Computed values

Ru2Pt7 (P-31m) by AM05 → formation energy per atom 0.02 eV per atom